DFT results

When Mo2HfWS5Se3 (Pm) is calculated with r2SCAN meta-GGA (remark: doubtful: it includes the strain energy of another functional's geometry), the alloy formation enthalpy from the Pm parent compounds WMo3S5Se3 and WHf3S5Se3 is 37.67 meV/atom.